DFT results

Within r2SCAN on HSE06 geometries, a Co interstitial defect (Co_i) in zincblende AsGa (No. 216) (charge +1, spin 1, about Td symmetry, nucleus: As with 4 Ga at 2.45 to 2.46 Å, 6.34 Å from the atom with the most spin, mean of 24 alike) (remark: the isotropic part lacks core polarization; in a test radical the isotropic part was over 25% off the all-electron value) is found to have an A_iso(⁷⁵As) of 1.80 MHz and a ⁷⁵As anisotropic hyperfine constant b (A∥ = a + 2b) of 0.34 MHz.